Calculated properties

We ran r2SCAN on HSE06 geometries on a N-on-Ga antisite (NGa) in wurtzite gallium nitride (P63mc, No. 186) (charge -2, spin 1, about C1 symmetry, nucleus: Ga with 4 N at 1.93 to 1.96 Å, 5.55 Å from the atom with the most spin) (remark: the state is in doubt; the ground state is unsure) and found that its quadrupole coupling eQVzz/h of ⁶⁹Ga is -4.62 MHz and its net spin on the atom (in its Voronoi cell) is 0.003 electrons.